DFT results

## a shorted capacitor of polar (Pca21) Hf0.5Zr0.5O2 (001) between N-ended TiN(111) electrodes, 8 cation planes thick, ordered alloy, rock-salt TiN strained to fit the film, abrupt single-domain model, polarization counted from cubic fluorite, with 1/2 O added and 1/2 H added for each outermost cation at its top interface
LDA on r2SCAN+rVV10 geometries results
remark: not checked against measurements; an electrode reconstructed
ΦBn(P↑) − ΦBn(P↓), averaged over both interfaces: -1.45 eV
ΔE (Pup state minus P_down state): 0.62 J m⁻²

## FE Hf0.5Zr0.5O2(111) (Pca2_1) between (111)-oriented rhodium plates with no voltage across them, 6 cation planes thick, ordered alloy, fcc Rh strained to fit the film, abrupt single-domain model, polarization counted from cubic fluorite, with 1/2 N added for each outermost cation at its top interface
LDA on r2SCAN+rVV10 geometries results
remark: not checked against measurements
ΦBn(P↑) − ΦBn(P↓), averaged over both interfaces: -0.16 eV
ΔE (Pup state minus P_down state): -0.26 J m⁻²

## orthorhombic (Pca2_1) Hf0.5Zr0.5O2(001) ferroelectric capacitor with W(110) electrodes at zero bias, 8 cation planes thick, ordered alloy, bcc W strained to fit the film, abrupt single-domain model, polarization counted from cubic fluorite, with 1/2 O added and 1/2 H added for each outermost cation at its top interface
RPBE on r2SCAN+rVV10 geometries results
remark: not checked against measurements
ΦBn(P↑) − ΦBn(P↓), averaged over both interfaces: -0.18 eV

## a shorted capacitor of polar (Pca21) HfO2 (001) between Mo(110) electrodes, 8 cation planes thick, bcc Mo strained to fit the film, abrupt single-domain model, polarization counted from cubic fluorite, with 1/2 O removed for each outermost cation at its top interface
RPBE on r2SCAN+rVV10 geometries results
remark: not checked against measurements
ΦBn(P↑) − ΦBn(P↓), averaged over both interfaces: -0.67 eV
ΔE (Pup state minus P_down state): 0.30 J m⁻²

## shorted ferroelectric capacitor with P4mm PbZr0.5Ti0.5O3(001) meeting the terminal Rh plane of RhAl(001) at both interfaces, 16 cation planes thick, ending in (Zr,Ti)O2 below and PbO above, ordered alloy, CsCl-type RhAl strained to fit the film, abrupt single-domain model
PBEsol on r2SCAN+rVV10 geometries results
remark: not checked against measurements; the electrode is strained by up to 5.2%; a band edge is near the Fermi level in r2SCAN+rVV10, so carriers may spill into the film
ΦBn(P↑) − ΦBn(P↓), averaged over both interfaces: 0.43 eV